First-principles data

Calculations on hexagonal ZnMg2O3 (P-6m2, No. 187) (+1% biaxial strain in the (0001) plane) with DFT (PBE) yield a volume of 12 Å³/atom.
With WC, we obtain for trigonal CuAg2Co3 (P3m1, No. 156) a net moment of 0.8 μB/atom.
With DFT (PBE), we obtain for tetragonal CoCaCO2 (P4/mmm, No. 123) a net moment of 0.1 μB/atom.
Calculations on orthorhombic ordered Sn0.5Si0.25Ge0.25O2 (Cmmm, No. 65) (at 8 GPa) with DFT-LDA yield a mean electron mass of 0.25 m_e.
Calculations on NaCl-type BiSc with DFT-LDA yield a density of states within about 0.2 eV of the Fermi level of 0.205 states/eV per atom and a mean Fermi velocity of 5.914 10⁵ m/s.
With DFT-LDA, we obtain for Na3CaYSe4 (P-43m) (remark: doubtful: it includes the strain energy of another functional's geometry) an energy of formation of -1.2 eV/atom.
Calculations on rhombohedral ordered In0.75Ga0.25As (R3m, No. 160) (-0.8% biaxial strain in the (0001) plane) with r2SCAN meta-GGA yield a volume of 27 Å³/atom.
With HSE06@PBE, we obtain for a sheet of Bi2AsSb3Se4Te5 (+2.4% uniaxial strain along a shortest lattice vector) (remark: doubtful) an ionization energy of 5.2 eV.
With GLLB-SC, we obtain for MgO (Fm-3m) (-1.5% uniaxial strain along [110]) a hole mass (harmonic mean over directions) of 0.990 m_e.
With DFT (PBEsol), we obtain for orthorhombic ordered Sn0.1Si0.4Ge0.5 (Imm2, No. 44) a lattice constant a of 3.989 Å, a lattice constant b of 4.001 Å, a lattice constant c of 28.32 Å, a density of 4.366 g/cm³ and a mean distance to the nearest neighbour of 2.424 Å.
Calculations on hexagonal Cu5Ni4Co (P-6m2, No. 187) with DFT (PBEsol) (remark: doubtful) yield a net moment of 0.2 μB/atom.
With PET-MAD-S 1.6 (machine-learned potential), we obtain for orthorhombic ordered Si0.125Ge0.875 (Amm2, No. 38) (+2% uniaxial strain along [010]) (remark: without LO-TO splitting) a top optical phonon of 379 cm-1.
With DFT (PBEsol), we obtain for monoclinic Ag5LaBa2Se6 (C2/m, No. 12) (on the lattice of Ba2LaAg5S6) a mean electron mass of 0.48 m_e.
With HSEsol, we obtain for a sheet of PtSe2 (+1% uniaxial strain in its plane, at right angles to a shortest lattice vector, other dimensions held) a calculated band gap of 1.9 eV.
With DFT (PBE), we obtain for 4H-ZnS (P63mc, No. 186) (started as P63mc) an energy of formation of -0.8 eV/atom. When ZnS (phase not stated) is measured, the formation enthalpy is -202.9 kJ/mol (298 K).
Calculations on ReMoO6 (P4/mmm) with MACE-MPA-0 (machine-learned potential) (remark: doubtful: the cells may differ in a second way, such as a distortion that only some of them made, so their differences needn't come from the stated change) yield a volume of 14 Å³/atom.